Formula; System; Functional; Result
gaseous PO2Br; name: bromodioxophosphorus; ωB97X-D3(BJ); "Hirshfeld charge on the P atom 0.56 e; Hirshfeld charge on each O atom -0.31 e; Hirshfeld charge on the Br atom 0.07 e"
gaseous PI; name: phosphorus monoiodide; ωB97X-D3(BJ); "Hirshfeld charge on the P atom 0.01 e; Hirshfeld charge on the I atom -0.01 e; Hirshfeld spin population on the P atom 1.69; Hirshfeld spin population on the I atom 0.31"
gaseous PCl2(NCO)⁺; doublet, cation of: dichloro(isocyanato)phosphine; ωB97X-D3(BJ); "Hirshfeld charge on the P atom 0.51 e; Hirshfeld charge on each Cl atom 0.17 e; Hirshfeld charge on the isocyanato ligand 0.16 e; Hirshfeld spin population on the P atom 0.54; Hirshfeld spin population on each Cl atom 0.15; Hirshfeld spin population on the isocyanato ligand 0.16"
gaseous PPhCl2; name: dichloro(phenyl)phosphine; ωB97X-D3(BJ); "Hirshfeld charge on the P atom 0.20 e; Hirshfeld charge on the phenyl ligand 0.01 e; Hirshfeld charge on each Cl atom -0.10 e"